Computed values

formula, space group, functional, remark, result
Mn3MgC, Pm-3m, r2SCAN, doubtful, B0 87 GPa
B19 TiAu, -, r2SCAN, -, magnetic moment 0.5 Bohr magnetons per atom